Calculated properties

| crystal | case | theory | remark | result |
|---|---|---|---|---|
| isolated neutral Zr–Lu atom pair | lowest potential curve found, separated-atom asymptote set to zero | scalar-relativistic Hartree-Fock | not checked against measurements | interaction potential at an internuclear distance of 1.4 Å 40.64 eV; interaction potential at an internuclear distance of 1.5 Å 27.17 eV; interaction potential at an internuclear distance of 1.6 Å 18.20 eV; interaction potential at an internuclear distance of 1.8 Å 8.294 eV; interaction potential at an internuclear distance of 2 Å 3.845 eV; interaction potential at an internuclear distance of 2.2 Å 1.418 eV |
| reactant adduct in the vapor-phase ligand-exchange step ScCl3 + Zn(C2H5)2 → Sc(C2H5)Cl2 + Zn(C2H5)Cl | spin-zero state | ωB97M-V//ωB97X-D3(BJ) | not checked against measurements | enthalpy relative to the separated reactants at 298 K -119.0 kJ/mol |